Simulation summary

Calculations on an amorphous HfO2 gate dielectric on single-layer MoTe2 with r2SCAN (remark: a learned potential made the glass; this method failed its lab check) yield a density ρ of the insulating film of 8.912 g/cc and an insulator ε∞ of 4.128. With r2SCAN+rVV10 with HSE06 band edges, we obtain for Ir(111) on BAs(110) (zinc blende structure) an electron Schottky barrier of 1.59 eV. Calculations on BaSnF6 (01-12) deposited on TeO2 (100) with r2SCAN+rVV10 yield an ideal work of separation of 0.46 J m-2, a d_min (film–substrate) of 2.48 Å and an interface dipole potential of 0.58 eV. Calculations on P-1 Ca2V2O7(001) on P63/mmc MoSe2(0001) with r2SCAN+rVV10 with HSE06 band edges yield a VBO (Ca2V2O7 − MoSe2) of -2.29 eV and a CBO (Ca2V2O7 − MoSe2) of 0.81 eV. With r2SCAN, we obtain for Ga2AsP (110) contacted by ScB2 an interface energy of 0.88 J m-2. Calculations on amorphous Ba0.8Hf0.2O1.2 on 4H-SiC with dielectric-dependent PBE0 (remark: a learned potential made the glass) yield a calculated energy gap of the insulator of 4.222 eV. With r2SCAN, we obtain for Ti3Rh deposited on amorphous Al2O3 (remark: a learned potential made the glass; this method failed a lab check: effective work function on HfO₂) an effective workfunction Φ_eff of 3.742 eV. With r2SCAN+rVV10 with HSE06 band edges, we obtain for AgGaTe2 (101) covered by cubic ZnS (110) a VBO (ZnS − AgGaTe2) of -1.64 eV and a CBO (ZnS − AgGaTe2) of 0.71 eV.